{"formula": "magnesia (MgO)", "sg": "Fm-3m, no. 225", "case": "point defect Os(Mg), charge +1, spin 1/2, about D4h symmetry, nucleus: O with 6 Mg at 2.07 to 2.11 Å, 4.69 Å from the atom with the most spin, mean of 8 alike", "xc": "r²SCAN on HSE06 geometries", "¹⁷O quadrupolar coupling constant CQ [MHz]": -0.13, "spin density integrated over the atom's Voronoi cell [electrons]": 0.001}
{"formula": "rutile titania", "sg": "P4₂/mnm, no. 136", "case": "point defect Re(Ti), charge 0, spin 3/2, about D2h symmetry, nucleus: O with 3 Ti at 1.92 to 2.00 Å, 4.62 Å from the atom with the most spin, mean of 4 alike", "xc": "PBEsol on HSE06 geometries", "remark": "the sign means little, as η is near 1", "¹⁷O quadrupolar coupling constant CQ [MHz]": -1.21}